First-principles data

crystal  space group  method  ΔH_f [eV per atom]
Ga5Pr2Pt3  Ibam  r2SCAN  -1.00
Hf2Si4Ta3  P4_12_12  r2SCAN  -0.80
F6Mn2Sr  Pnma  r2SCAN+U  -3.38
Li6TlSn  R-3m  r2SCAN+rVV10  -0.34